HSE06 run on Zr4SnSe10, substitutional Sc on the Zr site (site 1 of 2) in a sheet, 25% Sc doping (remark: doubtful) finished: work function Φ = 6.46 eV
HSE12 run on Fe4IrAl5, (110)-oriented film, ca. 8 Å thick, outermost aluminum exchanged for zinc (remark: doubtful) finished: work function Φ = 4.49 eV
PBEsol run on Sc3Pt2 (P-3m1, trigonal), (10-10) surface, film thickness 15.7 Å finished: work function Φ = 3.85 eV
LDA run on vanadium metal, (111)-oriented film, ~8 Å thick finished: work function Φ = 4.03 eV